Simulation summary

Calculations on H2O adsorbed on a full inhibitor layer of 2,2,6,6-tetramethyl-3,5-heptanedione (enol) (bound by Hthd + NH2* → C11H19O2* + NH3; 1.7 per nm²) on amorphous Si3N4 with 4.3 NH2 and 4.3 NH per nm² (1.16 nm² cell) with ωB97M-V//r2SCAN+rVV10 (remark: r2SCAN+rVV10 missed its lab check on layers' densities and losses; one patch of a glass that a learned potential made; the slab has a lower form) yield an E_ads of the molecule (negative = bound) of -0.29 eV.

Calculations on HfCl4 adsorbed on a full inhibitor layer of acetic acid (bound by AcOH → C2H3O2* + ½ H2; 5.6 per nm²), less one molecule per cell, on bare TiN(100) (1.78 nm² cell) with rev-vdW-DF2//r2SCAN+rVV10 (remark: not checked against measurements) yield an E_ads of the molecule (negative = bound) of -1.78 eV.

With HSE06-D3(BJ)//r2SCAN+rVV10, we obtain for MoO2Cl2 adsorbed on a full inhibitor layer of butanoic acid (bound by nPrCOOH + OH* → C4H7O2* + H2O; 4.5 per nm²), less one molecule per cell, on a-Al₂O₃ slab with 7.2 surface OH per nm² (supercell area of 1.11 nm²) (remark: not checked against measurements; one patch of a glass that a learned potential made; the reference layer relaxed to a lower form; the slab has a lower form) an E_ads of the molecule (negative = bound) of -1.30 eV.

Calculations on N2H4 adsorbed on a full inhibitor layer of acetic acid (bound by AcOH + OH* → C2H3O2* + H2O; 0.7 per nm²) on methylated amorphous SiO2 (a model of SiOCH), with 2.8 Si-CH3 and 1.4 OH per nm² (1.45 nm² cell) with rev-vdW-DF2//r2SCAN+rVV10 (remark: r2SCAN+rVV10 missed its lab check on layers' densities and losses; one patch of a glass that a learned potential made; the slab may have a lower form) yield an E_ads of the molecule (negative = bound) of -0.54 eV.

Calculations on tris(acetylacetonato)rhodium adsorbed on clean Ru(0001) (supercell area of 1.57 nm²) with r2SCAN+rVV10 (remark: crowded by its periodic images; the adsorbed molecule has a nearly broken bond) yield an E_ads of the molecule (negative = bound) of -4.52 eV.

With r2SCAN+rVV10, we obtain for tetrakis(dimethylamido)molybdenum adsorbed on a full inhibitor layer of butanethiol (bound by BuSH → C4H9S* + ½ H2; 6.1 per nm²), less one molecule per cell, on clean W(110) (supercell area of 1.48 nm²) (remark: not checked against measurements; the reference layer relaxed to a lower form) an E_ads of the molecule (negative = bound) of -0.57 eV.

With ωB97M-V//r2SCAN+rVV10, we obtain for tris(methylcyclopentadienyl)yttrium adsorbed on a-HfO₂ slab with 6.7 surface OH per nm² (supercell area of 1.19 nm²) (remark: not checked against measurements; crowded by its periodic images; one patch of a glass that a learned potential made) an E_ads of the molecule (negative = bound) of -1.69 eV.

With RPBE//r2SCAN+rVV10, we obtain for (1,3-cyclohexadiene)(p-cymene)ruthenium adsorbed on clean Mo(110) (supercell area of 1.12 nm²) (remark: not checked against measurements; crowded by its periodic images; the adsorbed molecule has a nearly broken bond) an E_ads of the molecule (negative = bound) of -1.30 eV.

With rev-vdW-DF2//r2SCAN+rVV10, we obtain for tetrakis(dimethylamido)hafnium adsorbed on a full inhibitor layer of butanethiol (bound by BuSH → C4H9S* + ½ H2; 5.9 per nm²), less one molecule per cell, on clean Cu(100) (supercell area of 1.01 nm²) (remark: not checked against measurements; the reference layer relaxed to a lower form) an E_ads of the molecule (negative = bound) of -0.61 eV.

Calculations on pentakis(dimethylamido)tantalum adsorbed on disordered RuO2 layer on Ru(0001), with 3.8 OH per nm² (a model of ruthenium's native oxide) (1.57 nm² cell) with r2SCAN+rVV10 (remark: not checked against measurements; one patch of a glass that a learned potential made) yield an E_ads of the molecule (negative = bound) of -2.51 eV.